Calculated properties

crystal; case; functional; remark; result
Si0.75Ge0.25 on (110) Si with As substitution for either Ge or Si at the interface; 0.6×10¹⁴ per cm²; DFT-r2SCAN; the alloy is an ordered stand-in; "segregation energy (from the interior of Si) -0.03 eV; segregation energy (from the interior of Si0.75Ge0.25) 0.03 eV"
hexagonal Ti2GaC (0001)/tetragonal TeO2 (100) junction; -; r²SCAN+rVV10; -; "shortest distance across 1.93 Å; interface dipole -0.20 eV"
hexagonal LaCu2 (10-11)/rhombohedral KLaTe2 (0001) junction; -; r²SCAN+rVV10; -; "shortest distance across 2.90 Å; interface dipole 2.40 eV"
NiW/a-SiO2 interface; -; DFT-r2SCAN; a learned potential made the glass; "effective work function 4.296 eV; work function of the parted electrode 4.496 eV; unrelaxed work of separation 0.997 J/m²"
Yb on CdS(10-10); -; r²SCAN with HSE06 band edges; "this method failed a lab check: a barrier's change between two contacts on one III–V crystal; this method failed a lab check: a barrier's change between two nitrides or other such compounds on Si or Ge"; "electron barrier -0.24 eV; hole barrier 2.41 eV"
AlGaN2 (000-1) with a TaIr3 overlayer; -; r²SCAN with HSE06 band edges; this method failed its lab check; "electron barrier 2.96 eV; hole barrier 1.22 eV"
orthorhombic Ge2ON2 (100) contacted by orthorhombic ZrTe5 (021); -; r²SCAN+rVV10 with HSE06 band edges; this method failed a lab check: a barrier's change between two metals on one substrate; "electron barrier 1.76 eV; hole barrier 2.69 eV"
orthorhombic SiS2 (010)/rhombohedral CaCO3 (10-14) heterojunction; -; r²SCAN+rVV10 with HSE06 band edges; -; "valence offset (film less substrate) 0.32 eV; conduction offset (film less substrate) -2.94 eV"
hexagonal NbSe2 (0001)/rhombohedral RbSmS2 (10-14) junction; -; r²SCAN+rVV10; -; "shortest distance across 3.29 Å; interface dipole 0.98 eV"
tetragonal CdZnTe2 (100) [zincblende (110)]/SiC (110) [F-43m] heterojunction; -; r²SCAN+rVV10 with HSE06 band edges; -; "valence offset (film less substrate) 0.96 eV; conduction offset (film less substrate) 0.26 eV"
crystalline Cu on amorphous HfSiO4 with 7 O/nm² between them; -; DFT-r2SCAN; a learned potential made the glass; "work function of the parted electrode 5.335 eV; unrelaxed work of separation 1.756 J/m²"
hexagonal WSe2 (0001) contacted by trigonal HfTe2 (0001); -; r²SCAN+rVV10 with HSE06 band edges; this method failed a lab check: a barrier's change between two metals on one substrate; "electron barrier 1.00 eV; hole barrier 0.42 eV"
InAlAs2 (110) with a VPt3 overlayer; -; r²SCAN with HSE06 band edges; this method failed its lab check; "electron barrier 0.78 eV; hole barrier 0.58 eV"
rhombohedral CdCN2 (01-12)/α-B6O (01-12) junction; -; r²SCAN+rVV10; -; "work of separation 2.12 J/m²; shortest distance across 1.47 Å; interface dipole -2.28 eV"
Mo (110) on a bixbyite-type Sc2O3 (110) substrate; -; r²SCAN+rVV10; this method failed a lab check: a work of adhesion's change between two substrates; "work of separation 1.64 J/m²; work of adhesion (at most twice the metal's surface energy) 1.64 J/m²; contact angle 121 degrees"
Fm-3m Co(100) on Fm-3m Co2FeGa(100); -; r²SCAN+rVV10; -; "work of separation 4.29 J/m²; shortest distance across 2.21 Å; contact potential 0.20 eV"
trigonal Cs2PtC2 (10-10)/monoclinic La2Si2O7 (011) heterojunction; -; r²SCAN+rVV10 with HSE06 band edges; -; "valence offset (film less substrate) 2.75 eV; conduction offset (film less substrate) -2.68 eV"
tetragonal GeO2 (101)/α-B6O (10-11) heterojunction; -; r²SCAN+rVV10 with HSE06 band edges; -; "valence offset (film less substrate) -2.15 eV; conduction offset (film less substrate) -1.20 eV"
AlGaN2 (10-10) with a Ti5Si3 overlayer; -; r²SCAN with HSE06 band edges; this method failed its lab check; "electron barrier 1.30 eV; hole barrier 2.88 eV"
B2 TiTc (111)/trigonal BaMg2As2 (0001) junction; -; r²SCAN+rVV10; this method failed a lab check: work of separation; work of separation 2.93 J/m²
diamond (001) with a ZrSi overlayer; -; r²SCAN with HSE06 band edges; this method failed its lab check; "electron barrier 3.89 eV; hole barrier 1.40 eV"
β-Ga2O3/β-Al0.75In0.25GaO3 on β-Ga2O3(001); -; a dielectric-dependent hybrid+SOC; this method failed a lab check: barrier for holes; hole barrier from the first layer into the second 0.013 eV
GaAs (001) with a Cr3Ge overlayer; -; r²SCAN with HSE06 band edges; this method failed its lab check; "electron barrier 0.76 eV; hole barrier 0.46 eV"
rhombohedral LiNbO3 (11-20)/hexagonal LiO (11-20) junction; -; r²SCAN+rVV10; -; "work of separation 1.48 J/m²; shortest distance across 1.74 Å; interface dipole 1.46 eV"